reaction Hf(cyclo[CCHCHCHCH])Cl3* → HfCl3* + cyclo[CCHCHCHCH]* on Si-terminated HfSi(210) (axes b < c < a) by optB88-vdW//rev-vdW-DF2 (remark: this method puts whole depositions too far uphill; an adsorbate's ring lies on the surface, and has nearly left its metal) → ΔE of reaction with adsorbates at infinite separation -0.08 eV
monoclinic hafnium oxide, substitutional Ca on the Hf site next to substitutional F on the O site, charge 0, spin 1/2, on the O site with 3 Hf at a mean 2.08 Å, about C1 symmetry, nucleus: Ca with 1 F at 2.23 Å and 6 O at 2.25 to 2.38 Å, part of the defect, 2.35 Å from the atom with the most spin by DD-PBE0 on HSE06 geometries (remark: this charge is never the stable one) → N↑ − N↓ in the atom's Voronoi cell 0.015 electrons
A-type lanthanum oxide, substitutional Si on the La site next to the H interstitial, charge 0, Cs symmetry, local vibrational mode: the 3rd highest of 7, shared by the defect's H and Si by HSE06 at r2SCAN's lattice (remark: its lab check passed, but had no case like this) → ω_harm (70-site cell, 1 k-point) 882 1/cm
zinc-blende gallium phosphide, substitutional Ru on the Ga site, charge +1, atom: P with 1 Ru at 2.27 Å and 3 Ga at 2.41 Å, 2.3 Å from the defect by r2SCAN ΔSCF (remark: such values missed their lab check, which had only other elements; one k-point can split like atoms by about 0.3 eV) → ΔEB(P 2p) relative to the perfect crystal 0.53 eV, initial-state term of ΔEB(P 2p) (defective minus perfect crystal) 0.68 eV, final-state term of the P 2p CLS (referenced to the defect-free bulk) -0.15 eV
clean Ta(110) surface, N atom (in C6H18N3Ti; bonded to 2 C and Ti) of the adsorbed product of the step Ti(NMe2)4 → Ti(NMe2)3* + NMe2*, adsorbed at a surface density of 0.81 × 10¹⁴ per cm² by PBEsol ΔSCF on r2SCAN+rVV10 geometries (remark: its lab check passed, but had no case like this; the product may have lower forms) → N 1s binding energy (referenced to the Fermi level, calibrated to one measured line) 398.17 eV
a-InGaZnO4 cooled at a rate of 3 × 10¹² K/s, O atom (neighbours Ga at 1.84 Å (which has 4 O), Zn at 1.95 Å (4 O), In at 2.12 Å (5 O)), quenched sample no. 7, free of defects, convolved with a 1 eV broadening function, energies calibrated on the observed peak of ZnO by LAK with a full core hole on r2SCAN geometries (remark: such values missed their lab check; a learned potential made the glass) → rising-edge energy at 0.25 Mb in the O K-edge absorption spectrum 531.76 eV, O K-edge XAS centroid (528–548 eV) 538.59 eV, O K-edge XAS peak position (1st of 2 peaks) 535.6 eV, E_peak (O K-edge XAS, 2nd of 2 peaks) 537.9 eV
aqueous oxidation of the Ge-Ge bond of Ge(OGeH3)(GeH3)2-GeH3 (a cluster model of germanium under its native oxide) by HO2⁻, 3 extra explicit H2O, [etchant] = 1 M, multistep oxidation pathway by ωB97M-V/C-PCM//B3LYP-D4 (remark: this method missed its lab check; the change with temperature is unreliable; ωB97M-V's barriers for Ge and SiGe are far above those from measured etch rates) → base-10 logarithm of the per-bond Eyring rate in s⁻¹ at 80 °C and an etchant concentration of 1 mol L⁻¹ 0.8
amorphous Ga-Zn mixed oxide with a molar Ga-to-Zn ratio of 5:1, O atom (bonded to 3 Ga; 3.38 Å from the defect) at an O vacancy (charge +2; the missing O was bonded to 2 Ga and 1 Zn; nearest metals Zn at 2.1 Å, Ga at 2.4 Å, Ga at 2.6 Å, Ga at 2.9 Å and Ga at 3.2 Å) by DFT (r2SCAN) (remark: not checked against measurements; a learned potential made the glass; without the cell's charged background, about 0.2 eV higher per unit of positive charge; with the core hole its sign may differ) → initial-state chemical shift of the O 1s binding energy from its mean in the defect-free film 0.49 eV, initial-state contribution to the O 1s binding energy shift, referenced to the same atom with no defect present 0.19 eV
GaAlAs2 (P-4m2) with a substitutional Mg concentration of 3.4×10²⁰/cm³ (3.12% of Ga lattice sites), atomically ordered alloy, neutral dopants on a regular lattice, r2SCAN cell of the dopant-free crystal, SOC off by LAK on r2SCAN geometries (remark: the same calculation in HSE06 missed its lab check) → rigid-band optical effective mass of the undoped host along the c axis at the same hole density 0.482 m_0, hole optical effective mass perpendicular to c from the rigid bands of the pristine host at equal carrier density 0.484 m_0
the reaction Cu(hfac)(cod)* → Cu(cyclo[CCH2CH2CHCHCH2CH2CH])(hfac)* + H* on Al-terminated θ-CuAl2(001), cod: 1,5-cyclooctadiene, hfac: hexafluoroacetylacetonate by harmonic transition-state theory on optB88-vdW//rev-vdW-DF2 (remark: the same calculation in rev-vdW-DF2 missed its lab check on barriers; the surface itself rearranges; a lower path, on which other bonds change too, may exist; it probably has a faster way to split) → log10 kb (s⁻¹ per site, unit coverages) at 300 °C -3.0
gas-phase dissociative electron attachment e⁻ + Pd(MeCp)(allyl) → Pd(allyl)⁻ (rearranged) + MeCp by r2SCAN-D4//ωB97X-D3(BJ) (remark: not checked against measurements) → Eth (thermochemical, 0 K) 2.18 eV
zinc-blende SiGe (F-43m), P on Ge's site next to Sb on Si's site, an ordered alloy, charge 0, C3v symmetry by DFT (r2SCAN) → average P–Si bond length (3 bonds of the defect P, 64-site supercell, single k-point) 2.253 Å, net integrated spin magnetization 0 Bohr magnetons
alpha-alumina (R-3c, #167), substitutional Cl on the O site next to substitutional Zn on the Al site, charge-state-specific ground-state geometry by DD-r2SCAN (remark: not checked against measurements) → relaxation volume (charge state +1, electron reservoir at the VBM) 17.4 Å^3, relaxation volume of the defect with charge +1, electron chemical potential at the CBM 25.4 Å^3
tungstenite (tungsten disulfide) (P63/mmc, #194), substitutional Cl on the S site next to substitutional Mo on the W site, 2H polytype, at the measured lattice, charge +1, atom: Cl with 1 Mo at 2.46 Å, 2 W at 2.46 Å and 7 S at 3.16 to 3.18 Å, part of the defect by PBEsol ΔSCF on r2SCAN geometries (remark: such values missed their lab check, which had only other elements) → Cl 2p core-level shift with respect to Cl_S in the +1 charge state -0.10 eV
non-crystalline In–Ga–Zn oxide with [In]:[Ga]:[Zn] = 10:1:1, O atom (bonded to 2 In, 1 Ga and 1 Zn; 2.91 Å from the defect) at an O vacancy holding one H (charge -1; as H on metal; the missing O was bonded to 2 In and 1 Ga; nearest metals In at 1.6 Å, In at 2.1 Å, Ga at 2.4 Å, Zn at 3.6 Å and In at 3.9 Å) by DFT (r2SCAN) (remark: such values missed their lab check; a learned potential made the glass; it may ionize in a larger cell; metals trap two of the electrons, and in HSE06 such forms are almost never as stable as charge +1) → ¹⁷O quadrupolar coupling constant C_Q 1.86 MHz, quadrupole asymmetry parameter η 0.47
gaseous PF2Br, name: bromodifluorophosphine by binary-encounter-Bethe (BEB) theory on G0W0 levels//ωB97X-D3(BJ) (remark: this method missed its lab check) → maximum total electron-impact ionization cross section 8.96 Å²
TaSi2 (tantalum disilicide) (P6222, #180), freestanding 2.4-nm-thick (0001)-oriented thin film, thickness of 11 atomic planes by DFT (r2SCAN) (remark: this method missed its lab check on elements' work functions) → WF 4.19 eV
germanium (space group Fd-3m) substitutionally doped with cadmium to 3.4×10²⁰ atoms/cm³ (0.781 atomic percent), neutral dopants in a periodic supercell, undoped r2SCAN lattice parameters, without SOC, CBM taken at L by LAK on r2SCAN geometries (remark: not checked against measurements; its carriers are neither clearly free nor bound) → change in CBM energy due to doping, with the host atom cores as reference 0.034 eV, CBM spectral weight 96 %, cadmium character of the conduction band edge 0.1 %
bare In0.5Ga0.5As (110) substrate, surface As atom (bonded to In, and to 2 O of the adsorbate; 0.5 Å above the adsorbate-free surface's top heavy atom) beside reacted O3 (split into O2 (on As and Ga) and O (on As and Ga)), adsorbed at a surface density of 0.69 × 10¹⁴ per cm² by PBEsol ΔSCF on r2SCAN+rVV10 geometries (remark: its lab check passed, but had no case like this; the alloy is an ordered stand-in; other products may be lower) → arsenic 3d5/2 core-electron binding energy shift (ΔCEBE) from the same level in the substrate 1.75 eV
H-covered diamond (111) surface, neutral As atom on C's site, 0.88 nm² supercell by RPBE//r2SCAN+rVV10 (remark: r2SCAN+rVV10 missed its lab check; a carrier lies partly on the slab's underside; includes a rearrangement of the surface; its electronic state is in doubt; other bonds change too) → E_seg, L8 → L1 (negative if favorable) -3.77 eV
a bilayer of GaSe-type Ga2SSe (Se-Ga-Ga-S from the bottom) on GaSe in AbbA CaaC stacking, sites lettered from the bottom, anions in capitals, strained to a common lattice by HSE06 on r2SCAN+rVV10 geometries (remark: not checked against measurements) → energy of the top of the valence band measured from the vacuum level on the upper side, at 0.17 of the distance from Γ to K -6.263 eV, projected weight of the highest-energy valence band state on layer 1 from the bottom 50 %, projected weight of the highest-energy valence band state on layer 2 from the bottom 50 %, vacuum-aligned CBM at the Gamma point (top-side vacuum reference) -3.693 eV, layer-projected weight of the conduction band minimum (CBM) on layer 1 from the bottom 21 %, layer-projected weight of the conduction band minimum (CBM) on layer 2 from the bottom 79 %
As vacancy in the interfacial region of pseudomorphic Al0.25Ga0.75As on GaAs(001), 0.7 Å from interface 1 on the GaAs side, site with 4 Ga neighbors by HISS (remark: one site in one model; a metastable level in HSE06; the same calculation in HSE06 missed its lab check) → (+3/+2) charge transition level above the VBM of GaAs 0.26 eV, (+2/+1) charge transition level above the VBM of GaAs 0.06 eV, (+1/0) charge transition level above the VBM of GaAs 1.00 eV, (0/-1) charge transition level above the VBM of GaAs 0.92 eV
amorphous-phase Ga2O3, O atom (bonded to 3 Ga; 3.89 Å from the defect) at an O vacancy (charge +2; the missing O was bonded to 4 Ga; nearest metals Ga at 2.1 Å, Ga at 2.2 Å, Ga at 2.3 Å, Ga at 2.5 Å and Ga at 3.4 Å) by DFT (r2SCAN) (remark: such values missed their lab check; a learned potential made the glass) → ¹⁷O quadrupolar coupling constant C_Q 4.48 MHz, quadrupole asymmetry parameter η 0.49
amorphous In-Ga-Zn oxide (In:Ga:Zn = 1:1:4), Ga atom (bonded to 4 O; 2.76 Å from the defect) at interstitial H (charge -1; as a hydroxyl; nearest metals Zn at 2.3 Å, Zn at 2.7 Å, Zn at 2.7 Å, Ga at 2.8 Å and In at 2.8 Å) by LAK on r2SCAN geometries (remark: such values missed their lab check; a learned potential made the glass; metals trap two of the electrons, and in HSE06 such forms are almost never as stable as charge +1; includes a lasting rearrangement of the glass; the sign means little, as η is near 1) → quadrupole interaction constant C_Q of the ⁷¹Ga nucleus -5.8 MHz
bixbyite yttrium oxide, substitutional Ca on the Y site next to substitutional N on the O site, charge +1, spin 1/2, on the Y site with 6 O at a mean 2.28 Å, about C1 symmetry, nucleus: Ca with 5 O at 2.27 to 2.33 Å and 1 N at 2.36 Å, part of the defect, 2.36 Å from the atom with the most spin by hybrid DFT (HSE06) → eQV_zz/h for ⁴³Ca -2.38 MHz, η 0.62, N↑ − N↓ in the atom's Voronoi cell 0.016 electrons, integrated s spin density inside the atomic PAW sphere -0.001 electrons, PAW-sphere p spin population of the atom 0.002 electrons, integrated d spin density inside the atomic PAW sphere 0.009 electrons
non-crystalline In–Ga–Zn oxide with [In]:[Ga]:[Zn] = 2:3:1, O atom (neighbours Ga at 2.02 Å (which has 5 O), In at 2.11 Å (4 O), In at 2.14 Å (5 O); 2.54 Å from the defect) at an O vacancy (charge 0; the missing O was bonded to 2 In and 2 Ga; nearest metals Ga at 1.6 Å, In at 2.0 Å, In at 2.2 Å, Ga at 2.2 Å and Zn at 3.5 Å) by LAK ΔSCF on r2SCAN geometries (remark: not checked against measurements; a learned potential made the glass) → O 1s core-level shift (CLS) from the mean O binding energy in the pristine film -0.26 eV
non-crystalline In–Ga–Zn oxide with [In]:[Ga]:[Zn] = 1:2:1, O atom (bonded to 2 Ga and 1 Zn; 3.35 Å from the defect) at an O vacancy (charge +2; the missing O was bonded to 1 In, 2 Ga and 1 Zn; nearest metals In at 2.2 Å, Ga at 2.3 Å, Ga at 2.3 Å, Zn at 2.4 Å and Ga at 3.2 Å) by HSE06 on r2SCAN geometries (remark: such values missed their lab check; a learned potential made the glass; includes a lasting rearrangement of the glass) → ¹⁷O quadrupolar coupling constant C_Q 5.01 MHz
alpha-quartz silica (P3221, #154), substitutional Pb on the Si site, charge -1, spin 1/2, about C1 symmetry, nucleus: Si with 4 O at 1.57 to 1.63 Å, 3.39 Å from the atom with the most spin by hybrid DFT (HSE06) (remark: the isotropic part lacks core polarization) → smallest-magnitude principal value of the ²⁹Si hyperfine tensor -12.3 MHz, ²⁹Si A-tensor principal component of second-largest magnitude -12.5 MHz, largest-magnitude principal value of the ²⁹Si hyperfine tensor -16.3 MHz
Si–Ge bond cleavage in SiF3-Ge(GeH3)3 (a cluster model of SiGe) by OH⁻ in aqueous solution, with 3 extra explicit water molecules and 1 M etchant, via an associative route by r2SCAN-D4/SMD//B3LYP-D4 (remark: this method missed its lab check) → ΔG(INT1, adduct) at 25 °C relative to separated reactants -65.2 kJ mol⁻¹, Gibbs free energy of TS2 (Si–Ge bond cleavage) relative to the separated reactants at 25 °C -46.7 kJ mol⁻¹, Gibbs free energy of the second intermediate (bond cleaved, new group on the central atom) relative to the separated reactants at 25 °C -56.2 kJ mol⁻¹, ΔG‡ for Si-O bond formation via TS3 measured from the separated reactants at 25 °C -49.8 kJ mol⁻¹, ΔG(INT3) vs. separated reactants (bond broken, new group on the center, 25 °C) -63.5 kJ mol⁻¹, ΔG(isolated reactants → H-transfer TS4) at 25 °C -59.0 kJ mol⁻¹
La/Ta co-substituted Pca2₁ Hf0.5Zr0.5O2 (La on 6.25% of cation sites, Ta on 6.25% of cation sites), biaxially strained (+2%) (001) film, one Hf14Zr14La2Ta2O64 special quasi-random supercell, monodomain state, direction 1 the long axis and direction 3 the polar axis, with P measured from fluorite by DFT (r2SCAN) (remark: not checked against measurements) → elastic stiffness C11 0.0 GPa, elastic stiffness C22 297 GPa, elastic stiffness C33 307 GPa, elastic stiffness C23 70 GPa, elastic stiffness C13 -25 GPa, elastic stiffness C12 -39 GPa
rutile germanium dioxide (P42/mnm, #136), substitutional Ag on the Ge site, total magnetic moment 0 μB for q = +1 and 1 μB for q = 0, metastable configuration at q = +1 by DD-r2SCAN (remark: such barriers missed their lab check, and real ones can be far lower) → Marcus barrier height for electron trapping at the defect with charge +1 2.19 eV, hole capture barrier Eb (classical, CCD, initial charge state q = 0) 0.03 eV, non-radiative hole-capture barrier by Marcus theory, starting from charge state 0 0.02 eV
Cl elimination from adsorbed cyclo[CH(SiCl)CHCHCHCH] to cyclo[CH(Si)CHCHCHCH]* and Cl* on the NiSi(010) surface terminated by both Ni and Si (axes b < a < c) by harmonic transition-state theory on rev-vdW-DF2 (remark: this method missed its lab check on barriers) → log10 kb (s⁻¹ per site, unit coverages) at 300 °C 9.2